Boltzmann equation in PET-MAD, on a structure that the potential relaxed and DFT didn't, with Sb's mass set to 209 gives Sr2LuSbO6 in P21/c, No. 14 (temperature: 300, mass of: Sb, mass: 209.0) an off-diagonal share of the phonon thermal conductivity at 300 K (BTE, machine-learned force field, mass of one atomic species changed) of 9 %, a MLP-BTE ratio of four-phonon to total scattering for heat-conducting modes at T = 300 K, with the mass of one atomic species altered of 4 % and a phonon mean free path at 50% cumulative lattice thermal conductivity at 300 K (BTE, machine-learning potential, one element's mass changed) of 27.0 nm. Boltzmann equation in PET-MAD, on a structure that the potential relaxed and DFT didn't, with K's mass set to 137.3 predicts that K2TaSbO6 in Fm-3m, No. 225 (temperature: 300, grain: 20, mass of: K, mass: 137.3) has an off-diagonal share of the phonon thermal conductivity at 300 K (BTE, machine-learned force field, mass of one atomic species changed) of 3 %, a MLP-BTE ratio of four-phonon to total scattering for heat-conducting modes at T = 300 K, with the mass of one atomic species altered of 7 %, a phonon mean free path at 50% cumulative lattice thermal conductivity at 300 K (BTE, machine-learning potential, one element's mass changed) of 37.1 nm and a direction-averaged κ_L (20 nm grains, 300 K, MLIP phonon BTE, one element's mass altered) of 6.72 W m-1 K-1.